DFT results

DFT-HSE06 run on hafnium oxide (No. 29), Pd at the Hf position finished: distance from the Pd atom to its nearest neighbour, O (charge -4) = 2.06 Å, displacement of the Pd atom from the lattice site (charge -4) = 1.16 Å
DD-RSH-CAM run on alpha-alumina (No. 167), Pd at the Al position finished: distance from the Pd atom to its nearest neighbour, O (charge -2) = 2.06 Å, displacement of the Pd atom from the lattice site (charge -2) = 0.28 Å, distance from the Pd atom to its nearest neighbour, O (charge -3) = 2.09 Å, displacement of the Pd atom from the lattice site (charge -3) = 0.85 Å
DD-RSH-CAM run on wurtzite zinc oxide, Pd interstitial finished: distance from the Pd atom to its nearest neighbour, O (charge +4) = 1.95 Å, distance from the Pd atom to its nearest neighbour, O (charge +3) = 1.97 Å, distance from the Pd atom to its nearest neighbour, O (charge +2) = 2.10 Å, distance from the Pd atom to its nearest neighbour, O (charge +1) = 1.98 Å, distance from the Pd atom to its nearest neighbour, O (charge 0) = 2.00 Å
DFT-HSE06 run on α-gallium oxide, Pd at the Ga position (remark: this charge state isn't settled) finished: distance from the Pd atom to its nearest neighbour, O (charge -1) = 2.10 Å, displacement of the Pd atom from the lattice site (charge -1) = 0.00 Å
DFT-r2SCAN run on rutile tin dioxide (No. 136), Pd interstitial finished: distance from the Pd atom to its nearest neighbour, O (charge +4) = 1.95 Å, distance from the Pd atom to its nearest neighbour, O (charge +3) = 1.95 Å, distance from the Pd atom to its nearest neighbour, O (charge +2) = 1.97 Å, distance from the Pd atom to its nearest neighbour, O (charge +1) = 2.04 Å
DD-RSH-CAM run on cubic yttrium oxide, Pd at the Y position, site 8a, first coordination shell 6 × O, average site–O distance 2.28 Å (remark: this charge state isn't settled) finished: distance from the Pd atom to its nearest neighbour, O (charge +3) = 1.95 Å, displacement of the Pd atom from the lattice site (charge +3) = 0.28 Å, distance from the Pd atom to its nearest neighbour, O (charge +2) = 1.97 Å, displacement of the Pd atom from the lattice site (charge +2) = 0.09 Å
DD-RSH-CAM run on hexagonal lanthanum oxide, Pd at the La position finished: distance from the Pd atom to its nearest neighbour, O (charge +3) = 1.89 Å, displacement of the Pd atom from the lattice site (charge +3) = 1.03 Å, distance from the Pd atom to its nearest neighbour, O (charge +2) = 1.96 Å, displacement of the Pd atom from the lattice site (charge +2) = 0.83 Å, distance from the Pd atom to its nearest neighbour, O (charge -1) = 2.00 Å, displacement of the Pd atom from the lattice site (charge -1) = 1.15 Å
DFT-HSE06 run on zirconia (No. 29), Pd interstitial finished: distance from the Pd atom to its nearest neighbour, O (charge +4) = 1.94 Å, distance from the Pd atom to its nearest neighbour, O (charge +2) = 1.95 Å, distance from the Pd atom to its nearest neighbour, O (charge +1) = 2.04 Å, distance from the Pd atom to its nearest neighbour, O (charge 0) = 2.15 Å
DFT-HSE06 run on rutile titanium dioxide (No. 136), Pd at the Ti position finished: distance from the Pd atom to its nearest neighbour, O (charge -4) = 2.10 Å, displacement of the Pd atom from the lattice site (charge -4) = 0.01 Å
DFT-HSE06 run on B-tantalum pentoxide, Pd interstitial finished: distance from the Pd atom to its nearest neighbour, O (charge +4) = 1.92 Å, distance from the Pd atom to its nearest neighbour, O (charge +3) = 1.96 Å, distance from the Pd atom to its nearest neighbour, O (charge +2) = 2.10 Å, distance from the Pd atom to its nearest neighbour, O (charge +1) = 2.04 Å, distance from the Pd atom to its nearest neighbour, O (charge 0) = 1.98 Å
DD-RSH-CAM run on alpha-quartz SiO2 (P3221), Pd on Si's site finished: distance from the Pd atom to its nearest neighbour, O (charge -2) = 2.03 Å, displacement of the Pd atom from the lattice site (charge -2) = 0.59 Å, distance from the Pd atom to its nearest neighbour, O (charge -3) = 2.10 Å, displacement of the Pd atom from the lattice site (charge -3) = 0.59 Å, distance from the Pd atom to its nearest neighbour, O (charge -4) = 2.04 Å, displacement of the Pd atom from the lattice site (charge -4) = 0.93 Å
DFT-HSE06 run on bixbyite indium oxide (No. 206), Pd at the In position, site 8a, first coordination shell 6 × O, average site–O distance 2.18 Å finished: distance from the Pd atom to its nearest neighbour, O (charge +1) = 2.02 Å, displacement of the Pd atom from the lattice site (charge +1) = 0.00 Å, distance from the Pd atom to its nearest neighbour, O (charge 0) = 2.06 Å, displacement of the Pd atom from the lattice site (charge 0) = 0.00 Å